At the ωB97M-V/SMD//B3LYP-D4 level, the second transition state in the aqueous cleavage of the Si-Si bond of Si(SiH3)(OH)2-SiH3 (a cluster model of silicon) by two HF (3 further explicit waters, etchant at 1 mol/L, its parts already together, associative path; at this point: Si-Si breaks and 3 H transfers) shows a Wiberg index of the scissile Si–Si bond to the leaving group of 0.07, an IAO net charge q(Si) of the central atom of 1.56 e and an IAO charge on the leaving Si of -0.28 e. At the ωB97M-V/SMD//B3LYP-D4 level, the transition state in the aqueous cleavage of the Si-Si bond of SiH2(OH)-SiH2CH3 (a cluster model of carbon-doped silicon) by water (3 further explicit waters, in pure water, direct path with no adduct; at this point: Si-O forms, Si-Si breaks and 4 H transfers) shows a Wiberg index of the scissile Si–Si bond to the leaving group of 0.24, an IAO net charge q(Si) of the central atom of 1.31 e, an IAO charge on the leaving Si of 0.02 e and a Wiberg bond index (WBI) for the incipient Si–O bond of 0.64. At the ωB97M-V/SMD//B3LYP-D4 level, the first transition state in the aqueous cleavage of the Si-Si bond of Si(OH)-Si under the dimer of a nine-atom cage cut from Si(100) and capped with H (a cluster model of silicon) by HF2⁻ (3 further explicit waters, etchant at 1 mol/L, associative path; at this point: Si-F forms and 2 H transfers) shows a Wiberg index of the scissile Si–Si bond to the leaving group of 0.93, an IAO net charge q(Si) of the central atom of 0.69 e, an IAO charge on the leaving Si of 0.18 e and a Wiberg bond index (WBI) for the incipient Si–F bond of 0.18. At the ωB97M-V/SMD//B3LYP-D4 level, the second intermediate in the aqueous cleavage of the Si-Si bond of Si(OH)F2-SiH3 (a cluster model of silicon) by HF2⁻ (3 further explicit waters, etchant at 1 mol/L, associative path; at this point: adduct) shows a Wiberg index of the scissile Si–Si bond to the leaving group of 0.83, an IAO net charge q(Si) of the central atom of 1.67 e and an IAO charge on the leaving Si of 0.22 e. According to ωB97M-V/SMD//B3LYP-D4, the intermediate in the aqueous cleavage of the Si-Si bond of SiH2(SiH3)-SiH3 (a cluster model of silicon) by H2F3⁻ (3 further explicit waters, etchant at 1 mol/L, associative path; at this point: adduct) has a Wiberg index of the scissile Si–Si bond to the leaving group of 0.97, an IAO net charge q(Si) of the central atom of 0.48 e, an IAO charge on the leaving Si of 0.33 e and a WBI(Si–F, new bond) of 0.25. At the ωB97M-V/SMD//B3LYP-D4 level, the first transition state in the aqueous oxidation of the Si-Si bond of SiH(SiH3)2-SiH3 (a cluster model of silicon) by H2O2 with F⁻ (3 further explicit waters, etchant at 1 mol/L, its parts already together, multistep oxidation; at this point: Si-O forms and 2 H transfers) shows a Wiberg index of the scissile Si–Si bond to the leaving group of 0.96, an IAO net charge q(Si) of the central atom of -0.01 e and an IAO charge on the leaving Si of 0.48 e. At the ωB97M-V/SMD//B3LYP-D4 level, the first intermediate in the aqueous cleavage of the Si-Si bond of Si(OH)F-Si on an edge of a ten-atom cage cut from silicon and capped with H, as on a (100) face (a cluster model of silicon) by F⁻ (3 further explicit waters, etchant at 1 mol/L, associative path; at this point: adduct) shows a Wiberg index of the scissile Si–Si bond to the leaving group of 0.88, an IAO net charge q(Si) of the central atom of 1.23 e and an IAO charge on the leaving Si of -0.04 e. At the ωB97M-V/SMD//B3LYP-D4 level, the first transition state in the aqueous cleavage of the Si-Si bond of Si(OH)3-SiH3 (a cluster model of silicon) by F⁻ (6 further explicit waters, etchant at 1 mol/L, associative path; at this point: Si-F forms) shows a Wiberg index of the scissile Si–Si bond to the leaving group of 0.89, an IAO net charge q(Si) of the central atom of 1.52 e, an IAO charge on the leaving Si of 0.30 e and a Wiberg bond index (WBI) for the incipient Si–F bond of 0.22. At the ωB97M-V/SMD//B3LYP-D4 level, the second transition state in the aqueous oxidation of the Si-Si bond of SiH(GeH3)2-SiH3 (a cluster model of SiGe) by HO2⁻ (3 further explicit waters, etchant at 1 mol/L, multistep oxidation; at this point: Si-O forms, Si-Si breaks and O-O breaks) shows a Wiberg index of the scissile Si–Si bond to the leaving group of 0.68, an IAO net charge q(Si) of the central atom of 0.08 e, an IAO charge on the leaving Si of 0.67 e and a Wiberg bond index (WBI) for the incipient Si–O bond of 0.18. At the ωB97M-V/SMD//B3LYP-D4 level, the second transition state in the aqueous cleavage of the Si-Si bond of SiH(OSiH3)2-SiH3 (a cluster model of silicon's native oxide) by OH⁻ (3 further explicit waters, etchant at 1 mol/L, associative path; at this point: Si-Si breaks) shows a Wiberg index of the scissile Si–Si bond to the leaving group of 0.36, an IAO net charge q(Si) of the central atom of 1.53 e and an IAO charge on the leaving Si of -0.17 e. According to ωB97M-V/SMD//B3LYP-D4, the intermediate in the aqueous oxidation of the Si-Si bond of SiH-Si across the dimer of a nine-atom cage cut from Si(100) and capped with H (a cluster model of silicon) by HO2⁻ (3 further explicit waters, etchant at 1 mol/L, multistep oxidation; at this point: with the bond whole) has a Wiberg index of the scissile Si–Si bond to the leaving group of 0.89, an IAO net charge q(Si) of the central atom of 0.00 e and an IAO charge on the leaving Si of 0.41 e. According to ωB97M-V/SMD//B3LYP-D4, the intermediate in the aqueous cleavage of the Si-Si bond of Si(SiH3)F2-SiH3 (a cluster model of silicon) by HF with H3O⁺ (3 further explicit waters, etchant at 1 mol/L, its parts already together, associative path; at this point: adduct) has a Wiberg index of the scissile Si–Si bond to the leaving group of 0.93, an IAO net charge q(Si) of the central atom of 1.16 e and an IAO charge on the leaving Si of 0.32 e. According to ωB97M-V/SMD//B3LYP-D4, the transition state in the aqueous oxidation of the Si-Si bond of Si(SiH3)2(OH)-SiH3 (a cluster model of silicon) by H2O2 with HF (3 further explicit waters, etchant at 1 mol/L, its parts already together, one-step oxidation; at this point: 2 Si-O bonds form, Si-Si breaks, O-O breaks and 3 H transfers) has a Wiberg index of the scissile Si–Si bond to the leaving group of 0.70, an IAO net charge q(Si) of the central atom of 0.72 e, an IAO charge on the leaving Si of 0.27 e and a Wiberg bond index (WBI) for the incipient Si–O bond of 0.53. At the ωB97M-V/SMD//B3LYP-D4 level, the second transition state in the aqueous cleavage of the Si-Si bond of Si(OSiH3)3-SiH3 (a cluster model of silicon under its native oxide) by OH⁻ (3 further explicit waters, etchant at 1 mol/L, associative path; at this point: Si-Si breaks) shows a Wiberg index of the scissile Si–Si bond to the leaving group of 0.32, an IAO net charge q(Si) of the central atom of 1.80 e and an IAO charge on the leaving Si of -0.17 e. According to ωB97M-V/SMD//B3LYP-D4, the second transition state in the aqueous oxidation of the Si-Si bond of SiF3-Si(SiH3)3 (a cluster model of silicon) by peracetic acid (3 further explicit waters, etchant at 1 mol/L, multistep oxidation; at this point: Si-O forms, Si-Si breaks, O-O breaks and H transfer) has a Wiberg index of the scissile Si–Si bond to the leaving group of 0.67, an IAO net charge q(Si) of the central atom of 1.75 e and an IAO charge on the leaving Si of -0.21 e. At the ωB97M-V/SMD//B3LYP-D4 level, the second transition state in the aqueous oxidation of the Si-Si bond of SiH(OSiH3)2-SiH3 (a cluster model of silicon's native oxide) by peracetic acid (3 further explicit waters, etchant at 1 mol/L, multistep oxidation; at this point: Si-O forms, Si-Si breaks, O-O breaks and 2 H transfers) shows a Wiberg index of the scissile Si–Si bond to the leaving group of 0.72, an IAO net charge q(Si) of the central atom of 1.30 e and an IAO charge on the leaving Si of 0.31 e. At the ωB97M-V/SMD//B3LYP-D4 level, the first intermediate in the aqueous oxidation of the Si-Si bond of Si(OH)-Si at a corner of a ten-atom cage cut from silicon and capped with H, as on a (111) face (a cluster model of silicon) by H2O2 (3 further explicit waters, etchant at 1 mol/L, multistep oxidation; at this point: adduct) shows a Wiberg index of the scissile Si–Si bond to the leaving group of 0.91, an IAO net charge q(Si) of the central atom of 0.72 e and an IAO charge on the leaving Si of 0.17 e. At the ωB97M-V/SMD//B3LYP-D4 level, the first intermediate in the aqueous oxidation of the Si-Si bond of Si(SiH3)2F-SiH3 (a cluster model of silicon) by HO2⁻ (3 further explicit waters, etchant at 1 mol/L, multistep oxidation; at this point: adduct) shows a Wiberg index of the scissile Si–Si bond to the leaving group of 0.96, an IAO net charge q(Si) of the central atom of 0.56 e, an IAO charge on the leaving Si of 0.38 e and a WBI(Si–O, new bond) of 0.27. According to ωB97M-V/SMD//B3LYP-D4, the intermediate in the aqueous cleavage of the Si-Si bond of SiH(SiH3)2-SiH3 (a cluster model of silicon) by HF2⁻ with NH4⁺ (3 further explicit waters, etchant at 1 mol/L, its parts already together, associative path; at this point: adduct) has a Wiberg index of the scissile Si–Si bond to the leaving group of 0.82, an IAO net charge q(Si) of the central atom of 0.32 e, an IAO charge on the leaving Si of 0.20 e and a WBI(Si–F, new bond) of 0.24. According to ωB97M-V/SMD//B3LYP-D4, the second transition state in the aqueous cleavage of the Si-Si bond of Si(OH)3-SiH3 (a cluster model of silicon) by HF with acetic acid (3 further explicit waters, etchant at 1 mol/L, its parts already together, associative path; at this point: Si-Si breaks and H transfer) has a Wiberg index of the scissile Si–Si bond to the leaving group of 0.16, an IAO net charge q(Si) of the central atom of 1.95 e and an IAO charge on the leaving Si of -0.30 e. According to ωB97M-V/SMD//B3LYP-D4, the second intermediate in the aqueous cleavage of the Si-Si bond of Si(OH)-Si at a corner of a ten-atom cage cut from silicon and capped with H, as on a (111) face (a cluster model of silicon) by HF2⁻ (3 further explicit waters, etchant at 1 mol/L, associative path; at this point: with the bond broken and a new group on the center) has a Wiberg index of the scissile Si–Si bond to the leaving group of 0.38, an IAO net charge q(Si) of the central atom of 0.99 e, an IAO charge on the leaving Si of -0.18 e and a WBI(Si–F, new bond) of 0.47. At the ωB97M-V/SMD//B3LYP-D4 level, the second transition state in the aqueous cleavage of the Si-Si bond of Si(OH)3-SiH3 (a cluster model of silicon) by HO2⁻ (keeping its O-O bond) (3 further explicit waters, etchant at 1 mol/L, associative path; at this point: Si-Si breaks) shows a Wiberg index of the scissile Si–Si bond to the leaving group of 0.27, an IAO net charge q(Si) of the central atom of 1.84 e and an IAO charge on the leaving Si of -0.24 e. According to ωB97M-V/SMD//B3LYP-D4, the first transition state in the aqueous cleavage of the Si-Si bond of Si(SiH3)(OH)2-SiH3 (a cluster model of silicon) by NH2O⁻ (3 further explicit waters, etchant at 1 mol/L, associative path; at this point: Si-O forms) has a Wiberg index of the scissile Si–Si bond to the leaving group of 0.92, an IAO net charge q(Si) of the central atom of 1.08 e, an IAO charge on the leaving Si of 0.31 e and a Wiberg bond index (WBI) for the incipient Si–O bond of 0.17. According to ωB97M-V/SMD//B3LYP-D4, the second transition state in the aqueous oxidation of the Si-Si bond of SiH2(OH)-SiH2SiH3 (a cluster model of silicon) by HO2⁻ (3 further explicit waters, etchant at 1 mol/L, multistep oxidation; at this point: Si-O forms, Si-Si breaks, O-O breaks and H transfer) has a Wiberg index of the scissile Si–Si bond to the leaving group of 0.66, an IAO net charge q(Si) of the central atom of 1.05 e and an IAO charge on the leaving Si of 0.08 e.